Simulation summary

According to PBEsol ΔSCF on r2SCAN+rVV10 geometries, a surface O atom (bonded to Hf, and to Si of the adsorbate; accepting an H bond from O; level with the adsorbate-free surface's top heavy atom) beside reacted SiMe2Cl2 (split into C2H6ClSi (on O) and Cl (on Hf)) on amorphous HfO2 with 6.7 OH per nm² (coverage 0.84 per nm²) (remark: its lab check passed, but had no case like this; one small patch, and a learned potential made the glass; other products may be lower) has a BE(O 1s) relative to E<sub>vac</sub> of the surface prior to adsorption (single-line experimental calibration) of 535.60 eV and an O 1s core-level shift with respect to the substrate line of 1.09 eV.
According to rev-vdW-DF2//r2SCAN+rVV10, the etch step (*Si)SiF3 + Cl(g) → *Si• + SiClF3(g) (Cl• breaking the last Si-Si back bond; once the site has reacted with 2 F2) on Si(110) covered by 1 ML F (one per top Si atom) (periodic surface cell, 1.25 nm² in area) (remark: not checked against measurements) has a reaction energy of the product desorption step of 0.22 eV.
According to r²SCAN, the F<sub>i</sub>-Si<sub>Ga</sub> associate in wurtzite gallium nitride (charge 0, Cs symmetry, local vibrational mode: the 3rd highest of 10 found about its light atoms) (remark: further local modes may be missing; may lie within the host's longitudinal optical band) has a fractional contribution to the mode's kinetic energy from the larger contributor of 2 nitrogen atoms 1.83 Å from the defect's silicon of 0.23, a fraction of the mode's kinetic energy on one N atom 2.34 Å from the defect F atom of 0.20, a kinetic energy distribution (KED) fraction for the more weakly contributing of 2 N atoms located 1.83 Å from the defect Si of 0.17, a fraction of the mode's kinetic energy on one N atom 2.33 Å from the defect F atom of 0.14, a proportion of the vibrational mode's kinetic energy localised on the fluorine of the defect of 0.12 and a proportion of the vibrational mode's kinetic energy localised on the silicon of the defect of 0.04.
At the PBEsol on HSE06 geometries level, the Zn<sub>Ga</sub>-C<sub>O</sub> associate in β-gallium oxide (charge: 0 e, spin: 1/2, sites: Ga (CN = 4, mean d(Ga–O) = 1.84 Å) and O (CN = 3, mean d(O–Ga) = 1.87 Å), approx. symmetry: C1) shows a total spin-up minus spin-down population of the C atoms of 0.58 electrons, a total spin-up minus spin-down population of the Ga atoms of 0.05 electrons, a total spin-up minus spin-down population of the O atoms of 0.26 electrons and a total spin-up minus spin-down population of the Zn atoms of 0.11 electrons.
At the HSE06 level, N on O's site with added H near the interface of amorphous Al2O3 on amorphous InGaZnO4 (6.5 Å into the amorphous InGaZnO4 from interface 1) (remark: one site in one model; the passivant doesn't stay bonded at the defect) shows a net spin polarization N↑ − N↓ in charge state +2 of 0.00 μ_B.
At the PBEsol on HSE06 geometries level, the Cr<sub>Zr</sub> defect in baddeleyite (zirconia) (charge -1, spin 3/2, about C1 symmetry, nucleus: Zr with 7 O at 2.05 to 2.27 Å, 3.12 Å from the atom with the most spin) shows an atomic spin population (Voronoi partitioning) of 0.004 electrons.
According to r2SCAN+rVV10, a single adatom of Mn at a step of type A (square microfacet) on Pt(111) (remark: this method missed its lab check on metal adatoms; the slab's magnetism may be an artefact) has an adatom adsorption energy at the lower step edge, referenced to the isolated atom (negative if bound) of -5.145 eV.
At the harmonic transition-state theory on RPBE//rev-vdW-DF2 level, the reaction Ru(cyclo[CH2CHCHCHCHCH])(cymene)* → Ru(cymene)* + cyclo[CH2CHCHCHCHCH]* on Ru(0001) (cymene: p-cymene) (remark: an adsorbate's ring lies on the surface, and has nearly left its metal; the barrier may be far too high, as the path may not begin at the reactant's lowest pose; no saddle, as the path falls straight to the products) shows a log10 k<sub>f</sub>(200 °C) in s⁻¹ of 10.8, a log10 k<sub>f</sub>(300 °C) in s⁻¹ of 11.3 and a log10 k<sub>f</sub>(400 °C) in s⁻¹ of 11.6.
According to rev-vdW-DF2, a parallel bilayer of Sb2Te3 in AbCaB CaBcA stacking (sites lettered from the bottom, anions in capitals) (remark: not checked against measurements) has an interlayer shear mode frequency in the rigid-layer approximation of 17.1 cm-1 and an out-of-plane rigid-layer mode frequency of 21.3 cm-1.
At the harmonic transition-state theory on optB88-vdW//rev-vdW-DF2 level, the reaction MoHCp(CO)3* + O* → MoHCp(CO)2* + CO2* on Mo(110) precovered with 11.4 O per nm² (slab area 1.75 × 10⁻¹⁴ cm² per cell) (remark: the same calculation in rev-vdW-DF2 missed its lab check on clean surfaces' barriers; a bond is so stretched that an adsorbate may be little more than its pieces; it may split as it lands; the layer rearranges into a lower form than its reference; the layer has a lower arrangement that the search missed; the barrier may be far too high, as the path may not begin at the reactant's lowest pose; the layer rearranges into a higher form than its reference, and a lower one may exist; may be too fast, as any rise to the separated fragments isn't counted) shows a lg(k<sub>f</sub>/s⁻¹) at 200 °C, site-normalised, unit coverages of -15.2, a lg(k<sub>f</sub>/s⁻¹) at 300 °C, site-normalised, unit coverages of -10.2 and a lg(k<sub>f</sub>/s⁻¹) at 400 °C, site-normalised, unit coverages of -6.8.
According to TASK, interstitial Si near the interface of Si4O5N2 on Si(001) (1.6 Å into the Si from interface 1, bonded to 1 N + 1 O + 1 Si at charge +2, bonded to 2 Si at charge -1) (remark: one site in one model; shallow levels aren't counted; the defect moves or rebonds away from this site) has a stable charge state throughout the Si band gap of 0.00 e.
According to a mean-field microkinetic model on RPBE//rev-vdW-DF2 (worse than guessing on published processes), thermal ALD of Ni2Al3 on Al-terminated Ni2Al3(10-11) from Ni(EtCp)2, then Al(CH3)2Cl, then H2 (doses: 10 Pa for 2 s then 100 Pa for 10 s then 100 Pa for 10 s, with 5 s purges) (remark: this model missed its lab check; the model has no sink for the precursor's carbon, so any that stays limits growth; the cycles deposit an excess of the co-reactant's metal, with solid C favoured; the co-reactant alone keeps depositing its own metal; not yet steady) has a net Al atom uptake per ALD cycle at 400 °C of 97 atoms/nm² and a net Ni atom uptake per ALD cycle at 400 °C of 0.00 atoms/nm².
According to ωB97M-V/SMD//B3LYP-D4, the first transition state in the aqueous cleavage of the Si-Br bond of Si(SiH3)3-Br (a cluster model of silicon after a halogen's etch) by HF (3 further explicit waters, etchant at 1 mol/L, associative path; at this point: Si-F forms and 2 H transfers) has a WBI of the forming Si–F bond of 0.13.
At the ωB97M-V/C-PCM//B3LYP-D4 level, the aqueous cleavage of the Si-N bond of Si(NHSiH3)(OH)2-NHSiH3 (a cluster model of silicon nitride) by HF with H3PO4 (3 further explicit waters, etchant at 1 mol/L, its parts already together, an alternative to the lowest path found, associative path) (remark: this method missed its lab check; ωB97M-V's Si-N barriers are far below those from measured etch rates) shows a Gibbs energy of activation at 25 °C taken as the largest increase from the reactants or any preceding minimum of 44.9 kJ mol⁻¹.
At the HSE06 ΔSCF on r2SCAN+rVV10 geometries level, a C atom (in C6H19N3OTa; bonded to 3 H and N; one of 6 alike) of the adsorbed product of the step O-Ta(NMe2)4* + H2O → O-Ta(NMe2)3(OH)* + HNMe2 (earlier: Ta(NMe2)5 binds at O-H and loses NMe2 as HNMe2) on hydroxylated hexagonal La2O3(0001), with 10.0 OH per nm² (coverage 0.83 per nm²) (remark: not checked against measurements; one of several forms of this termination; the surface is metastable, as it has a lower form; the product may have lower forms; a little less sure, as it converged slowly) shows a core-level C 1s binding-energy shift relative to C bonded to 3 H and N in gaseous Ta(NMe2)5 of -1.46 eV.
At the LAK on r2SCAN geometries level, a Ga atom (bonded to 5 O; 3.35 Å from the defect) at interstitial H (charge -1; as H on metal; nearest metals In at 1.8 Å, In at 2.0 Å, Ga at 2.4 Å, Ga at 3.3 Å and Ga at 3.6 Å) in amorphous In-Ga-O with In:Ga = 2:1 (remark: such values missed their lab check; a learned potential made the glass; usually not the lowest form at this charge) shows a gallium-71 quadrupolar coupling C_Q of 17.7 MHz.